Formula  System  Method  Remark  Adsorption energy E_ads (negative = exothermic) [eV]
AlCl3/α-cristobalite SiO2(101) with 4.9 Cl nm⁻²  adsorbed without dissociation, 0.61/nm²  RPBE-D3//r²SCAN+rVV10  not checked against measurements; counts from the monomer, though the vapour can be largely dimers  -0.44